{"formula": "Hf2TiSe6", "sg": "C2/m", "case": "isolated sheet, 1-layer-thick film", "xc": "PBE+D3(BJ)", "electron work function [eV]": 5.24}
{"formula": "ordered InP0.5Sb0.5", "sg": "P3m1", "case": "germanium-for-antimony substitution, substituted fraction x = 1/9", "xc": "PET-OMat-S (machine-learned potential)", "energy of substitution [eV]": 0.56}
{"formula": "LiBiBr4", "sg": "C2/m", "case": "isolated sheet, 1-layer-thick film", "xc": "HSE06@PBE", "calculated smallest valence-to-conduction band gap at the same k-point [eV]": 3.584}
{"formula": "Pb6Sn4Se3STe6", "sg": "C2", "xc": "PBE", "remark": "doubtful: it includes the strain energy of another functional's geometry", "formation energy from the elements [eV atom⁻¹]": -0.38}